DFT results

compound & symmetry & method & remark & energy of mixing from CuI and AuI in the F-43m structure [meV/atom] \\
\hline
CuAu3I4 & P-43m & hybrid DFT (HSE06) & doubtful: it includes the strain energy of another functional's geometry & 3.958 \\